Simulation summary

amorphous indium zinc oxide with an atomic In:Zn ratio of 1:5, O atom (bonded to 4 Zn; 3.59 Å from the defect) at an O vacancy holding one H (charge +1; as H on metal; the missing O was bonded to 1 In and 3 Zn; nearest metals Zn at 1.9 Å, Zn at 2.0 Å, In at 2.4 Å, Zn at 2.8 Å and Zn at 3.1 Å) by LAK on r²SCAN geometries (remark: such values missed their lab check; a learned potential made the glass) -> C_Q (e²qQ/h) of ¹⁷O 2.82 MHz
amorphous In-Ga-Zn-O (In:Ga:Zn = 3:1:1), O atom (bonded to 2 In and 1 Zn; 3.11 Å from the defect) at interstitial H (charge -1; as H on metal; nearest metals In at 1.9 Å, In at 2.0 Å, In at 2.7 Å, Zn at 2.9 Å and In at 3.2 Å) by HSE06 on r²SCAN geometries (remark: such values missed their lab check; a learned potential made the glass; usually not the lowest form at this charge; includes a lasting rearrangement of the glass) -> C_Q (e²qQ/h) of ¹⁷O 5.33 MHz
a-InGaZnO$_4$ (cooling rate 3 K/ps), O atom (bonded to 2 In, 1 Ga and 1 Zn at 1.86 to 2.27 Å), defect-free, quenched sample 4 by LAK on r²SCAN geometries (remark: such values missed their lab check; a learned potential made the glass) -> C_Q (e²qQ/h) of ¹⁷O -2.34 MHz
amorphous In-Ga-Zn-O (In:Ga:Zn = 2:1:1), O atom (bonded to 1 In, 1 Ga and 1 Zn at 1.94 to 2.10 Å), defect-free, quenched sample 1 by HSE06 on r²SCAN geometries (remark: such values missed their lab check; a learned potential made the glass) -> C_Q (e²qQ/h) of ¹⁷O -2.60 MHz